Calculated properties

Q: What does DFT-r2SCAN give for LaZn2Al2 (I4/mmm)?
A: The shear modulus is 55 GPa and the Young's modulus E is 135 GPa.

Q: What does DFT-r2SCAN give for CdInPS (Pmm2)?
A: The shear modulus is 24 GPa and the Young's modulus E is 64 GPa.

Task: estimate the DFT-r2SCAN result for Sr3SiO5 (P4/ncc).
Answer: shear modulus 51 GPa and Young's modulus E 121 GPa

Q: What does r²SCAN+U+rVV10 give for MgTiCl6 (P-31m)?
A: The shear modulus is 8 GPa and the Young's modulus E is 19 GPa.

Task: estimate the r²SCAN+rVV10 result for Ga2Al7As9 (P63cm).
Answer: shear modulus 45 GPa and Young's modulus E 112 GPa

Q: What does DFT-r2SCAN give for SrTaN2 (R-3m)?
A: The shear modulus is 139 GPa and the Young's modulus E is 337 GPa.

Task: estimate the DFT-r2SCAN result for ordered Hf0.5Zr0.5Ru (Fm-3m).
Answer: shear modulus 101 GPa and Young's modulus E 259 GPa

Task: estimate the DFT-r2SCAN result for Ta5Ir3O (P63/mcm).
Answer: shear modulus 102 GPa and Young's modulus E 275 GPa

Task: estimate the DFT-r2SCAN result for Pd6ZrO8 (Fm-3m).
Answer: shear modulus 38 GPa and Young's modulus E 106 GPa

Q: What does DFT-r2SCAN give for NaAgAl3Si (P4/nmm)?
A: The shear modulus is 32 GPa and the Young's modulus E is 82 GPa.

Task: estimate the r²SCAN+U result for β-MnO2 (P42/mnm).
Answer: shear modulus 118 GPa and Young's modulus E 305 GPa

Task: estimate the DFT-r2SCAN result for SrCaZnP2 (Cmc21).
Answer: shear modulus 30 GPa and Young's modulus E 73 GPa

Q: What does DFT-r2SCAN give for RhBi3 (Im-3)?
A: The shear modulus is 41 GPa and the Young's modulus E is 104 GPa.

Task: estimate the DFT-r2SCAN result for ZnCo3Te4 (P-43m).
Answer: shear modulus 22 GPa and Young's modulus E 57 GPa

Q: What does DFT-PBEsol give for Sc3Ni2Si7 (Cmmm)?
A: The shear modulus is 66 GPa and the Young's modulus E is 168 GPa.

Task: estimate the r²SCAN+U result for Cs2CuVO4 (C2/m).
Answer: shear modulus 7 GPa and Young's modulus E 19 GPa